{"compound": "rhombohedral ZnGaAl₂", "space_group": "R3̄m", "method": "r2SCAN+rVV10", "plasma frequency along the a axis [eV]": 9.40, "b-axis plasma energy ħω_p [eV]": 9.40, "plasma frequency along the c axis [eV]": 9.30, "max. eigenvalue of the ω_p tensor [eV]": 9.40}